HSE gives ZrTiNi2Ge4 (space group P4mm) (pressure: 10 GPa) a wavenumber of the lowest-lying optical phonon at the Brillouin zone centre (negative if imaginary) of 107.2 cm^-1.
PET-OMAD-S (machine-learned potential) gives Ir2CuAl6 (space group P-3m1) a ΔH_f of -0.46 eV/atom.